Calculated properties

Within r²SCAN, amorphous Cu50Zr50 with one Zr atom replaced by In (avg. over sites) (remark: this method missed its lab check; a learned potential made the glass; only 1 site gave a value; sites were chosen for an easy hop of the host's atom) is found to have a Q − Q_self for the vacancy hop, with Zr as the self-diffusing atom (barrier difference less binding) of 0.14 eV.